Computed values

PET-OMat-S (machine-learned potential) gives MnPt$_2$Ga (Fm-3m) a lowest optical phonon frequency at Γ (imaginary shown as negative) of 68.92 cm⁻¹.
PBE0 gives Si$_2$GeSn (Fmm2) a calculated band gap of 0.99 eV.
PBEsol predicts that Rb$_2$Na$_2$SeTe (P4mm) (remark: doubtful) has a harmonic average of the effective mass of holes over crystal directions of 1.028 mₑ.
TPSS gives ScCu5 (F-43m) (remark: doubtful: it includes the strain energy of another functional's geometry) a formation energy from the elements of -0.15 eV/atom.
AM05 predicts that InGa$_3$As$_2$Sb$_2$ (Amm2) (remark: doubtful: it includes the strain energy of another functional's geometry) has a formation energy from the elements of -0.17 eV/atom.
HSE12+SOC gives ZrWC (P-62m) a density of states within about 0.2 eV of the Fermi energy of 0.358 states/eV per atom.
HSE06 predicts that YIrAl$_4$Si$_2$ (P4/mmm) has a lowest optical phonon frequency at Γ (imaginary shown as negative) of 30.58 cm⁻¹.
PBEsol gives yttrium monoantimonide (P6$_3$/mmc) a ρ$_{calc}$ of 6.168 g/cm³, an average distance from each atom to its closest neighbor of 3.056 Å, a unit cell dimension a of 4.455 Å, a cell length c of 6.600 Å and a mean distance d$_{avg}$ of the 6 nearest atoms from the Y site of 3.056 Å. In the lab, YSb (Fm-3m) shows a density of 5.97 g/cm³ (298 K).
SCAN+rVV10 predicts that MnFeAuAl$_3$ (I4/mmm) has a density of states within about 0.4 eV of the Fermi energy of 0.504 states/eV per atom, an electron spin polarization in an energy window around E$_F$ of -34.38 % and a largest local magnetic moment (spin contribution) of 3.145 μB.
LDA gives Mg6InAl (Amm2) (remark: doubtful) a density of states within about 0.2 eV of the Fermi energy of 0.472 states/eV per atom.
PBEsol gives RbHS (Cmcm) (-2% biaxial strain in the (001) plane) (remark: without LO-TO splitting) an ω$_{max}$(Γ) of 2525 cm⁻¹.
rVV10 predicts that HfW$_2$S$_2$Se$_4$ (P3m1) has a formation energy from the elements of -0.65 eV/atom.